[r2SCAN+rVV10] MoCl5 adsorption on fluorinated bixbyite Y2O3(111), bridging F coverage 3.1 nm⁻², coverage 0.52 per nm², intact: q_ads (Bader, net) = -0.54 e, adsorption-induced change in vacuum level, ΔE_vac = 0.89 eV, adsorbate magnetic moment, Hirshfeld spin analysis, magnitude = 1.02 Bohr magnetons
[HSE06+D3(BJ)] S on O's site near the interface of amorphous HfO2 on monolayer WS2, 3.0 Å into the amorphous HfO2 from interface 1, at a site bonded to 3 Hf (remark: one site in one model; includes a wider rearrangement of the stack; not converged with the cell's size; this method missed its lab check): (+4/0) charge transition level above the VBM of monolayer WS2 = 0.96 eV, (+4/0) transition level below the conduction band minimum of monolayer WS2 = 1.11 eV, Et − Ev (+4/0), a-HfO2 = 2.24 eV, energy from the +4/0 transition level up to the amorphous HfO2 CBM = 3.32 eV
[B3LYP-D4/C-PCM] the third transition state in the aqueous cleavage of the Ge-Si bond of Ge(OH)F2-SiH3 (a cluster model of SiGe) by HF2⁻, 3 further explicit waters, etchant at 1 mol/L, associative path; at this point: Ge-Si breaks and H transfer: r(Ge–Si_leaving) = 3.218 Å, unsigned wavenumber of the imaginary mode = 844 cm^-1
[TASK] regular O atom (as a self-trapping site) near the interface of amorphous Al2O3 on amorphous InGaZn4O7, 5.6 Å into the amorphous InGaZn4O7 from interface 1, at a site bonded to 1 In + 2 Zn (remark: one site in one model; one charge is only metastable; the glass itself may hold the carrier; the same calculation in HSE06 missed its lab check): Et − Ev (+1/0), a-InGaZn4O7 = -0.11 eV
[rev-vdW-DF2] CH3CHCH3 on Al/Cu-terminated η2-CuAl(001) (axis setting b < c < a) (remark: this method missed its lab check): ΔE_form (ref. CH4(g) and H2(g)) = 1.20 eV
[r²SCAN] Ga2O3 (amorphous), O atom (bonded to 3 Ga; 3.54 Å from the defect) at interstitial H (charge -1; as a hydroxyl; nearest metals Ga at 2.4 Å, Ga at 2.6 Å, Ga at 3.0 Å, Ga at 3.4 Å and Ga at 3.4 Å) (remark: not checked against measurements; a learned potential made the glass; metals trap two of the electrons; includes a lasting rearrangement of the glass; without the cell's charged background, about 0.2 eV higher per unit of positive charge; with the core hole its sign may differ): O 1s BE shift (initial state only) vs. mean O BE of the defect-free film = 0.02 eV, initial-state oxygen 1s core-electron binding energy minus that of the same atom without the defect = -0.03 eV
[optB88-vdW//rev-vdW-DF2] reaction Ti(CH3C(CH3)O)* → Ti* + CH3C(CH3)O* on Si/Ti-terminated Ti5Si3(0001) (remark: this method puts whole depositions too far uphill; the program warned about an electronic state): ΔE of reaction with adsorbates at infinite separation = 0.02 eV
[r²SCAN] amorphous In-Zn-O with In:Zn = 1:5, O vacancy with one H 2.0 Å away (charge 0; as H on metal; the missing O was bonded to 4 Zn; the metals nearest to the vacant site are Zn at 1.9 Å, Zn at 1.9 Å, Zn at 2.3 Å, Zn at 2.4 Å and Zn at 3.4 Å) (remark: not checked against measurements; a learned potential made the glass; it may ionize in a larger cell; this form is never the stable one in HSE06): square root of the second central moment of the full EPR spectrum due to In, Ga and H hyperfine interactions = 9.1 mT, RMS field spread σB of the whole In, Ga and H EPR hyperfine pattern about its center of gravity (largest single-nucleus contribution excluded) = 6.1 mT, spin participation ratio (as a fraction of a cell of about 150 atoms) = 0.081
[r²SCAN] amorphous In-Ga-Zn oxide (In:Ga:Zn = 3:2:1), O atom (bonded to 3 In and 1 Ga; 3.02 Å from the defect) at an O vacancy with one H 2.0 Å away (charge -1; as H on metal; the missing O was bonded to 3 In and 1 Ga; the metals nearest to the vacant site are Ga at 1.8 Å, In at 1.8 Å, In at 2.2 Å, In at 2.4 Å and Ga at 3.8 Å) (remark: not checked against measurements; a learned potential made the glass; it may ionize in a larger cell; metals trap two of the electrons, and in HSE06 such forms are almost never as stable as charge +1; without the cell's charged background, about 0.2 eV higher per unit of positive charge; with the core hole its sign may differ): O 1s BE shift (initial state only) vs. mean O BE of the defect-free film = -0.41 eV, initial-state oxygen 1s core-electron binding energy minus that of the same atom without the defect = -0.17 eV
[r2SCAN + T-matrix and Boltzmann transport] cubic carbon (Fd-3m, #227), Ru(C) center, charge +1, 1 unpaired electron, no free-carrier scattering, 1e20 defects/cm³ (remark: this method missed its lab check on dopants that give free carriers; leaves out scattering by the defect's spin or reorientation; rough, as its electronic state depends on the k-points; sensitive to a small gap between the defect's levels): loss of lattice thermal conductivity (LTC) at 300 K = 80 %, increase in thermal resistivity at 300 K = 1.7 m K/kW
[LAK on r2SCAN geometries] amorphous phase of In-Ga-Zn-O with 5:1:6 cation stoichiometry, O atom (bonded to 1 In, 1 Ga and 1 Zn; 3.73 Å from the defect) at an O vacancy (charge +2; the missing O was bonded to 2 In and 2 Zn; nearest metals Zn at 2.2 Å, In at 2.2 Å, Zn at 2.6 Å, In at 2.6 Å and Ga at 3.3 Å) (remark: such values missed their lab check; a learned potential made the glass): ¹⁷O quadrupole coupling constant (C_Q) = 2.98 MHz
[harmonic transition-state theory on RPBE//rev-vdW-DF2] loss of one H atom from adsorbed CCHCH2CHC to the Pt(111) surface, leaving CCHCHCHC* and H*: decadic logarithm of the forward rate coefficient in s⁻¹ at 200 °C = 1.3, decadic logarithm of the forward rate coefficient in s⁻¹ at 300 °C = 3.4, decadic logarithm of the forward rate coefficient in s⁻¹ at 400 °C = 4.9, log10(k_rev/s⁻¹) at 300 °C, per site at unit coverages = 1.0
[r²SCAN] 4H-SiC (P63mc), B on C's site next to Mg on Si's site, 4H polytype, charge -1, on the C site with 4 Si at 1.89 Å and the Si site with 4 C at 1.89 to 1.90 Å (remark: such values missed their lab check): mean C 1s BE shift vs. defect-free bulk in the initial-state approximation (2 atoms 2.6 Å from the defect centre, lower-valued of 2 groups at this distance) = -1.39 eV, C 1s BE shift vs. defect-free bulk in the initial-state approximation (single atom 2.6 Å from the defect centre, higher-valued of 2 environments at this distance) = -1.31 eV, mean C 1s BE shift vs. defect-free bulk in the initial-state approximation (2 atoms 3.8 Å from the defect centre, lower-valued of 2 groups at this distance) = -0.08 eV, C 1s BE shift vs. defect-free bulk in the initial-state approximation (single atom 3.8 Å from the defect centre, higher-valued of 2 environments at this distance) = 0.00 eV
[r2SCAN on HSE06 geometries] HZO (Pc, #7), Si(Hf)–Ta(Hf) pair, polar orthorhombic phase, Hf and Zr in alternate (001) planes, charge 0, spin 1/2, about C1 symmetry, nucleus: Zr with 7 O at 2.06 to 2.26 Å, 3.35 Å from the atom with the most spin (remark: hardly checked against measurements for such a metal; this charge is never the stable one; the isotropic part lacks core polarization; in a test radical the isotropic part was over 25% off the all-electron value): ⁹¹Zr dipolar hyperfine term T (A∥ = a_iso + 2T) = -1.01 MHz
[r2SCAN-D4//ωB97X-D3(BJ)] complex of Co(C2H5)Cl with Zn(C2H5)Cl formed when CoCl2 and Zn(C2H5)2 exchange ligands in the gas phase, quartet (remark: not checked against measurements): H_rel (298 K, separated reactants as zero) = -130.3 kJ/mol
[TASK on r2SCAN geometries] MgZnO2(Pmc21):Nb_Zn 6.25%, 1.3×10²¹ cm⁻³, ordered alloy, periodic array of neutral dopants, at the undoped r2SCAN lattice, no spin-orbit coupling (remark: not checked against measurements): penetration of the Fermi level into the conduction band of the impurity-free host with as many electrons in a uniform positive background = 1.032 eV
[LDA] Mg-Mo co-doped wurtzite AlN with 6.25% Mg and 2.08% Mo on the cation sites, stress-free, one quasi-random Al44Mg3MoN48 cell, uniform polarization reversal through the layered hexagonal structure (remark: not checked against measurements): energy barrier for polarization reversal = 147.1 meV per formula unit, end-point energy difference of the switching path (final minus initial) at fixed dopant arrangement = -4.9 meV per formula unit, Ps along c (ΔP/2) = 132.7 μC/cm2
[r2SCAN with HSE06 band edges] cubic Zn7MgSe8 (F-43m, #216), Co(Zn) center, an ordered alloy, on the 4b site with 4 Se neighbours at a mean 2.47 Å, in the growth that favours it most, with chemical potentials relative to the elements of -0.13 eV for Co and -1.18 eV for Zn (remark: not checked against measurements): formation energy at the VBM for charge state +3 = 0.95 eV, formation energy at the VBM for charge state 0 = 0.07 eV, formation energy at the VBM for charge state -1 = 2.36 eV, formation energy for EF in the middle of the band gap = 0.07 eV
[HSE] cubic AlGa3P4 (P-43m, #215), Zn(Ga) center, an ordered alloy: closest zinc–phosphorus distance, charge state -1 = 2.37 Å, magnitude of the Zn displacement from its lattice site for defect charge -1 = 0.00 Å
[r2SCAN on HSE06 geometries] alpha-germanium, N(Ge)–O(i) pair, at the measured lattice, charge 0, spin 1/2, about C1 symmetry, nucleus: Ge with 4 Ge at 2.45 Å, 4.01 Å from the atom with the most spin: site spin magnetisation (Voronoi-cell integration) = 0.036 electrons
[r2SCAN ΔSCF on r2SCAN+rVV10 geometries] bare monoclinic-phase HfO2 (-111) substrate, O atom (in C11H10Co2O5; bonded to C, and to Hf of the surface; one of 2 alike) of the adsorbed product of the step CCTBA → CO* + C11H10Co2O5* (CCTBA dissociates at its Co-C bond), coverage 0.76 per nm² (remark: not checked against measurements; the product may have lower forms; less sure, as electrons probably drifted into a level that the hole pulls down): core-level O 1s binding-energy shift (relative to O bonded to C in gaseous CCTBA) = -0.53 eV, final-state (screening) part of the O 1s shift (relative to O bonded to C in gaseous CCTBA) = -1.19 eV
[r2SCAN+rVV10] cluster of 6 aluminum atoms on the otherwise adsorbate-free (110) face of rutile TiO2, unreacted with the surface (remark: this method missed its lab check; a much lower form counts as reacted only by a slightly stretched bond; rests on an intact structure that is metastable against reacting with the surface; depends on the slab's thickness; the flat form isn't level): E(heaped or upright) − E(flat-lying) = -1.87 eV
[PBEsol ΔSCF on r2SCAN+rVV10 geometries] H/Ru(0001) (1 ML, fcc hollow), Si atom (in C8H22N2Si; bonded to H and 2 N, and to 2 Ru of the surface) of reacted SiH2(NHtBu)2 (turned into C8H23N2Si (with H from the slab, on Ru)), coverage 0.63 per nm² (remark: not checked against measurements; other products may be lower): core-level Si 2p3/2 binding-energy shift (relative to Si bonded to 2 H and 2 N in gaseous SiH2(NHtBu)2, after adding the adsorbate-free surface's work function) = 0.01 eV
[r2SCAN on HSE06 geometries] wurtzite gallium nitride, K(Ga) center, charge +1, spin 3/2, about Cs symmetry, nucleus: Ga with 4 N at 1.95 Å, 2.79 Å from the atom with the most spin (remark: a state with opposed spins is lower; the ground state is unsure; the isotropic part lacks core polarization; in a test radical the isotropic part was over 25% off the all-electron value): ⁶⁹Ga isotropic hyperfine coupling = -3.46 MHz, anisotropic part (A∥ − a_iso)/2 of the ⁶⁹Ga hyperfine interaction = 0.07 MHz